Simulation summary

scalar-relativistic LDA run on isolated neutral Se–Re atom pair, state: lowest found, energy reference: free atoms (remark: not checked against measurements) finished: pair interaction energy at an interatomic distance of 0.35 Å = 8708.6 eV, pair interaction energy at an interatomic distance of 0.4 Å = 5942.2 eV, pair interaction energy at an interatomic distance of 0.45 Å = 4187.4 eV, pair interaction energy at an interatomic distance of 0.5 Å = 3001.2 eV, pair interaction energy at an interatomic distance of 0.6 Å = 1566.0 eV, pair interaction energy at an interatomic distance of 0.7 Å = 867.8 eV
scalar-relativistic ωB97M-V run on an isolated pair of neutral Ni and Sb atoms, lowest electronic state found, relative to the separate atoms (remark: not checked against measurements) finished: pair interaction energy at an interatomic distance of 1.3 Å = 38.73 eV, pair interaction energy at an interatomic distance of 1.4 Å = 24.21 eV, pair interaction energy at an interatomic distance of 1.5 Å = 14.93 eV, pair interaction energy at an interatomic distance of 1.6 Å = 8.730 eV, pair interaction energy at an interatomic distance of 1.8 Å = 2.219 eV, pair interaction energy at an interatomic distance of 2 Å = -0.645 eV
scalar-relativistic CCSD(T) run on isolated neutral Sn–Sb atom pair, state: lowest found, energy reference: free atoms (remark: not checked against measurements) finished: pair interaction energy at an interatomic distance of 0.9 Å = 469.4 eV, pair interaction energy at an interatomic distance of 1 Å = 297.5 eV, pair interaction energy at an interatomic distance of 1.1 Å = 188.7 eV, pair interaction energy at an interatomic distance of 1.2 Å = 120.8 eV, pair interaction energy at an interatomic distance of 1.3 Å = 78.25 eV, pair interaction energy at an interatomic distance of 1.4 Å = 51.11 eV
scalar-relativistic PBE0 run on isolated neutral Ca–Mn atom pair, state: lowest found, energy reference: free atoms (remark: not checked against measurements) finished: pair interaction energy at an interatomic distance of 0.2 Å = 9475.6 eV, pair interaction energy at an interatomic distance of 0.25 Å = 5912.7 eV, pair interaction energy at an interatomic distance of 0.3 Å = 3836.1 eV, pair interaction energy at an interatomic distance of 0.35 Å = 2568.8 eV, pair interaction energy at an interatomic distance of 0.4 Å = 1786.2 eV, pair interaction energy at an interatomic distance of 0.45 Å = 1290.2 eV
scalar-relativistic ωB97M-V run on isolated neutral C–Ar atom pair, state: lowest found, energy reference: free atoms (remark: not checked against measurements) finished: pair interaction energy at an interatomic distance of 1.4 Å = 4.249 eV, pair interaction energy at an interatomic distance of 1.5 Å = 2.879 eV, pair interaction energy at an interatomic distance of 1.6 Å = 1.986 eV, pair interaction energy at an interatomic distance of 1.8 Å = 0.954 eV, pair interaction energy at an interatomic distance of 2 Å = 0.433 eV, pair interaction energy at an interatomic distance of 2.2 Å = 0.171 eV
scalar-relativistic CCSD(T) run on isolated neutral Co–W atom pair, state: lowest found, energy reference: free atoms (remark: not checked against measurements; lacks spin-orbit coupling, which matters here) finished: pair interaction energy at an interatomic distance of 1.6 Å = 2.486 eV, pair interaction energy at an interatomic distance of 1.8 Å = -0.537 eV
scalar-relativistic ωB97M-V run on isolated neutral N–Br atom pair, state: lowest found, energy reference: free atoms (remark: not checked against measurements) finished: pair interaction energy at an interatomic distance of 1.5 Å = -0.927 eV, pair interaction energy at an interatomic distance of 1.6 Å = -1.871 eV
scalar-relativistic MP2 run on isolated neutral Zn–Cs atom pair, state: lowest found, energy reference: free atoms (remark: not checked against measurements) finished: pair interaction energy at an interatomic distance of 1 Å = 179.8 eV, pair interaction energy at an interatomic distance of 1.1 Å = 116.3 eV, pair interaction energy at an interatomic distance of 1.2 Å = 77.53 eV, pair interaction energy at an interatomic distance of 1.3 Å = 52.90 eV, pair interaction energy at an interatomic distance of 1.4 Å = 36.69 eV, pair interaction energy at an interatomic distance of 1.5 Å = 25.82 eV
scalar-relativistic PBE0 run on isolated neutral Cu–As atom pair, state: lowest found, energy reference: free atoms (remark: not checked against measurements) finished: pair interaction energy at an interatomic distance of 1.2 Å = 36.38 eV, pair interaction energy at an interatomic distance of 1.3 Å = 22.05 eV, pair interaction energy at an interatomic distance of 1.4 Å = 13.02 eV, pair interaction energy at an interatomic distance of 1.5 Å = 7.252 eV, pair interaction energy at an interatomic distance of 1.6 Å = 3.548 eV, pair interaction energy at an interatomic distance of 1.8 Å = -0.294 eV
scalar-relativistic r2SCAN run on isolated neutral He–O atom pair, state: lowest found, energy reference: free atoms (remark: not checked against measurements) finished: pair interaction energy at an interatomic distance of 0.05 Å = 3431.4 eV, pair interaction energy at an interatomic distance of 0.07 Å = 2214.5 eV, pair interaction energy at an interatomic distance of 0.1 Å = 1350.5 eV, pair interaction energy at an interatomic distance of 0.125 Å = 969.6 eV, pair interaction energy at an interatomic distance of 0.15 Å = 725.7 eV, pair interaction energy at an interatomic distance of 0.2 Å = 435.5 eV
scalar-relativistic MP2 run on isolated neutral Li–Y atom pair, state: lowest found, energy reference: free atoms (remark: not checked against measurements) finished: pair interaction energy at an interatomic distance of 0.1 Å = 8118.3 eV, pair interaction energy at an interatomic distance of 0.125 Å = 5621.3 eV, pair interaction energy at an interatomic distance of 0.15 Å = 4067.9 eV, pair interaction energy at an interatomic distance of 0.2 Å = 2352.8 eV, pair interaction energy at an interatomic distance of 0.25 Å = 1513.3 eV, pair interaction energy at an interatomic distance of 0.3 Å = 1048.5 eV
scalar-relativistic PBE0 run on an isolated pair of neutral Cu and Pb atoms, lowest electronic state found, relative to the separate atoms (remark: not checked against measurements) finished: pair interaction energy at an interatomic distance of 0.35 Å = 8320.3 eV, pair interaction energy at an interatomic distance of 0.4 Å = 5707.7 eV, pair interaction energy at an interatomic distance of 0.45 Å = 4040.4 eV, pair interaction energy at an interatomic distance of 0.5 Å = 2904.5 eV, pair interaction energy at an interatomic distance of 0.6 Å = 1532.0 eV, pair interaction energy at an interatomic distance of 0.7 Å = 856.1 eV
scalar-relativistic LDA run on isolated neutral Mo–In atom pair, state: lowest found, energy reference: free atoms (remark: not checked against measurements) finished: pair interaction energy at an interatomic distance of 1.4 Å = 43.22 eV, pair interaction energy at an interatomic distance of 1.5 Å = 28.40 eV, pair interaction energy at an interatomic distance of 1.6 Å = 18.29 eV, pair interaction energy at an interatomic distance of 1.8 Å = 7.013 eV, pair interaction energy at an interatomic distance of 2 Å = 2.112 eV, pair interaction energy at an interatomic distance of 2.2 Å = -0.317 eV
scalar-relativistic CCSD(T) run on isolated neutral Mg–Sc atom pair, state: lowest found, energy reference: free atoms (remark: not checked against measurements) finished: pair interaction energy at an interatomic distance of 1.2 Å = 33.53 eV, pair interaction energy at an interatomic distance of 1.3 Å = 23.23 eV, pair interaction energy at an interatomic distance of 1.4 Å = 16.38 eV, pair interaction energy at an interatomic distance of 1.5 Å = 11.90 eV, pair interaction energy at an interatomic distance of 1.6 Å = 8.885 eV, pair interaction energy at an interatomic distance of 1.8 Å = 5.232 eV
scalar-relativistic LDA run on isolated neutral F–Zr atom pair, state: lowest found, energy reference: free atoms (remark: not checked against measurements) finished: pair interaction energy at an interatomic distance of 0.15 Å = 11779.1 eV, pair interaction energy at an interatomic distance of 0.2 Å = 6913.7 eV, pair interaction energy at an interatomic distance of 0.25 Å = 4347.3 eV, pair interaction energy at an interatomic distance of 0.3 Å = 2843.3 eV, pair interaction energy at an interatomic distance of 0.35 Å = 1931.1 eV, pair interaction energy at an interatomic distance of 0.4 Å = 1360.6 eV
scalar-relativistic LDA run on isolated neutral He–I atom pair, state: lowest found, energy reference: free atoms (remark: not checked against measurements) finished: pair interaction energy at an interatomic distance of 0.1 Å = 7088.3 eV, pair interaction energy at an interatomic distance of 0.125 Å = 4903.8 eV, pair interaction energy at an interatomic distance of 0.15 Å = 3587.7 eV, pair interaction energy at an interatomic distance of 0.2 Å = 2145.6 eV, pair interaction energy at an interatomic distance of 0.25 Å = 1380.9 eV, pair interaction energy at an interatomic distance of 0.3 Å = 923.1 eV